Computed values

According to r²SCAN, the (010) surface of Ba2F5 (Ibam) (ending in half a plane of F over F and Ba) has an E_surf of 0.47 J/m^2.
According to r²SCAN, the (10-10) surface plane of lanthanum aluminum germanide LaAl2Ge2 (P-3m1) (a half-occupied layer of La termination above AlGe) has an E_surf of 1.05 J/m^2.
At the r²SCAN level, Sc6As5Te(131) (C2/m) (Sc termination above Sc4As5Te) shows an E_surf of 0.66 J/m^2.
According to r²SCAN, MgTe2O5(010) (Pbcn) (MgO3 termination above 2 Te) has an E_surf of 0.67 J/m^2.
At the r²SCAN level, the (111) surface plane of barium gadolinium oxide BaGd2O4 (Fd-3m) (a half-occupied layer of Gd termination above Ba) shows an E_surf of 1.12 J/m^2.
According to r²SCAN+rVV10, the (10-12) surface plane of BaMg5Bi4 intermetallic (P-3m1) (Mg termination above Mg and Bi) has an E_surf of 0.46 J/m^2.
At the r²SCAN+rVV10 level, vacancy-ordered double perovskite rubidium hexabromopalladate(111) (RbBr3 termination above Pd) shows an E_surf of 0.18 J/m^2.
According to r²SCAN+rVV10, the (110) surface of Tl4Nb2S11 (P-1) (ending in TlS3 over Tl) has an E_surf of 0.21 J/m^2.
According to r²SCAN+rVV10, the (010) surface plane of SrRhPdBi2 intermetallic (P2_1/m) (SrRhPdBi2 termination above SrRhPdBi2) has an E_surf of 0.85 J/m^2.
At the r²SCAN level, the (011) surface plane of barium silver tin sulfide BaAg2SnS4 (I222) (a half-occupied layer of Ba termination above S) shows an E_surf of 0.41 J/m^2.
According to r²SCAN, RhSbS(110) (P2_13) (S termination above Rh) has an E_surf of 1.40 J/m^2.
According to r²SCAN+U, VSb2O5(011) (Pnma) (O termination above Sb, O and VO) has an E_surf of 0.13 J/m^2.